Computed values

amorphous TiO2 with 4.1×10¹⁴ OH/cm², reaction MoCl5 → MoCl4* + Cl* (with one of the surface's O pulled off it and onto the Mo), 1.46 nm² cell, gas at 10 Pa; transition-state theory on HSE06-D3(BJ)//r2SCAN+rVV10 (remark: r2SCAN+rVV10 missed its lab check on sticking probabilities; a higher saddle may lie on the way; one patch of a glass that a learned potential made; other bonds change too); log10 of the reverse rate constant in s⁻¹ (250 °C): 3.8
c-In2O3, missing indium atom, on the In site with 6 O neighbours at a mean 2.19 Å, net spin 1 μB at charge 0 and 0 μB at charge -1; DD-r2SCAN (remark: one charge is never the lowest (negative U); such barriers missed their lab check, and real ones can be far lower); classical capture barrier from the configuration-coordinate curves (electron capture at charge 0): 0.06 eV; Marcus capture barrier (electron capture at charge 0): 0.06 eV
gas-phase dissociation Si(OH)(OEt)3⁺ → Si(OEt)3⁺ + OH; ωB97M-V//ωB97X-D3(BJ) (remark: not checked against measurements); dissociation energy at 0 K: 2.21 eV
rearranged variant of OH/a-Al2O3 after 1.8 F-for-OH substitutions per nm², reaction OH(surface) + HF(g) → F(surface) + H2O(g), 1.11 nm² cell; rev-vdW-DF2//r2SCAN+rVV10 (remark: not checked against measurements; one patch of a glass that a learned potential made); mean reaction energy (from zero up to this coverage): -0.49 eV; mean reaction energy (from 0.9 per nm² up to this coverage): -0.42 eV
interstitial N at the coincidence interface of Al-terminated θ-CuAl2(001) with O-terminated α-quartz SiO2(0001), one solute atom per 1.08 nm², matched at 3:5 surface cells, rotated by 15°, SiO2 strained by 3.5% and -0.4%; DFT (r2SCAN) (remark: this method missed its lab check; an idealized interface, with no sites tried inside the SiO2; the partner has distorted; the conductor would break within itself first; the fracture surfaces are metastable; the bare oxygen-rich face may have a lower form); Rice-Wang change in the work of separation per solute atom (negative if embrittling) (solute on the CuAl2 fracture surface): 0.40 eV; change in the work of separation per area (solute on the CuAl2 fracture surface): 0.06 J/m²
wurtzite AlN, substitutional zirconium on the aluminum site, in its lowest form at each charge; DFT (r2SCAN) (remark: not checked against measurements); relaxation volume (charge +1, Fermi level at the valence band top): 8.7 Å³; relaxation volume (charge +1, Fermi level at the conduction band bottom): 15.5 Å³; slope of the formation energy with tensile biaxial strain in the (001) plane (charge +1, Fermi level at the valence band top): -123 meV/%; slope of the formation energy with tensile strain under uniaxial stress along [100] (charge +1, Fermi level at the valence band top): -44 meV/%
amorphous InGaZnO4 (cooled at 3 K/ps), O atom (neighbours Zn at 2.05 Å (which has 5 O), In at 2.10 Å (5 O), Zn at 2.14 Å (6 O), In at 2.45 Å (5 O); 2.91 Å from the defect) at an O vacancy (charge +1; the missing O was bonded to 3 In; nearest metals In at 1.8 Å, In at 2.3 Å, In at 2.4 Å, Ga at 2.9 Å and Ga at 3.5 Å); LAK on r2SCAN geometries (remark: a learned potential made the glass; it may ionize in a larger cell; this form is never the stable one in HSE06); net s spin on the atom (in its PAW sphere): 0.010 electrons; net p spin on the atom (in its PAW sphere): 0.079 electrons
gaseous NiCl2(py), name: dichloro(pyridine)nickel; ωB97M-V//ωB97X-D3(BJ); Ni 3d share of the extra electron's orbital in the relaxed anion: 91 %; Cl 3p share of the extra electron's orbital in the relaxed anion: 8 %; root-mean-square radius of the extra electron's orbital in the relaxed anion: 1.0 Å
bare Co(0001), surface Co atom (bonded to 9 Co, and to Mo of the adsorbate; level with the adsorbate-free surface's top heavy atom) beside reacted MoO2Cl2 (split into ClMoO2 (on Co) and Cl (on Co)), coverage 1.19 per nm²; r2SCAN ΔSCF on r2SCAN+rVV10 geometries (remark: its lab check passed, but had no case like this; its calibration, in a metal, may not carry over; other products may be lower; about the mean of a spin-split line); core-level Co 2p3/2 binding energy (from the Fermi level, calibrated to one measured line): 778.55 eV
amorphous SiO2 with 4.1×10¹⁴ OH/cm², (benzene)(1,3-cyclohexadiene)ruthenium adsorbed on a full inhibitor layer of (dimethylamino)trimethylsilane (bound by SiMe3(NMe2) + H* → SiC3H9* + C2H7N; 2.8 per nm²), 1.45 nm² cell; transition-state theory on r2SCAN+rVV10 (remark: not checked against measurements; one patch of a glass that a learned potential made; the slab has a lower form; with estimated vibrations); Arrhenius activation energy of molecular desorption (250 °C): 0.52 eV; log10 of the prefactor of molecular desorption in s⁻¹ (250 °C): 17.9; log10 of the rate constant of molecular desorption in s⁻¹ (150 °C): 11.6; log10 of the rate constant of molecular desorption in s⁻¹ (250 °C): 12.9
MoO2Cl2 adsorbed on OH-terminated amorphous HfO2 (6.7 OH nm⁻²), coverage 0.84 per nm², intact; ωB97M-V//r2SCAN+rVV10 (remark: not checked against measurements; one small patch, and a learned potential made the glass); adsorption energy (negative if bound): -1.87 eV
Ru(0001), with a quarter layer of O in hcp hollows (2×2), surface Ru atom (bonded to H and 9 Ru, and to Al of the adsorbate; 1.2 Å below the adsorbate-free surface's top heavy atom) beside reacted AlHMe2 (split into CH4Al (on O and Ru) and CH3 (on Ru)), coverage 0.99 per nm²; r2SCAN on r2SCAN+rVV10 geometries (remark: other products may be lower); Bader charge of Ru (ground state): -0.31 e; Bader charge of Ru (with the core hole, counting its charge): -0.57 e
V_O in a-In-Ga-O (In:Ga = 1:2), 180-atom sample no. 4; hybrid DFT (HSE06) (remark: a learned potential made the glass; not checked against measurements; corrected for the glass's own relaxation); long-range migration barrier from the deepest site (charge +2): 1.33 eV
GaN (P63mc) with S on 2.78% of the N sites (1.2×10²¹ cm⁻³), periodic array of neutral dopants, at the undoped r2SCAN lattice, no spin-orbit coupling; HSE06 on r2SCAN geometries (remark: this method missed its lab check); optical effective mass along c (undoped host with as many electrons in rigid bands): 0.413 m_e; optical effective mass perpendicular to c (undoped host with as many electrons in rigid bands): 0.465 m_e
m-Hf0.5Zr0.5O2 (111) slab in vacuum (P21/c, 5 cation layers), Hf and Zr in alternate planes, with 5 H2O taken up on each face per 49 Å² cell; r2SCAN on r2SCAN+rVV10 geometries (remark: not checked against measurements); energy relative to the bulk monoclinic (P21/c) phase and free H2O at 0 K: -133.9 meV per cation
TiN(111), with a full layer of O in the places of the next N, and H on one O in three, surface Ti atom (bonded to 3 O, and to O and N of the adsorbate; 0.8 Å above the adsorbate-free surface's top heavy atom) beside intact adsorbed NO, coverage 1.08 per nm²; PBEsol ΔSCF on r2SCAN+rVV10 geometries (remark: its lab check passed, but had no case like this; an idealized termination; a bond of the surface opens); core-level Ti 2p3/2 binding-energy shift (relative to the substrate's own line): 1.11 eV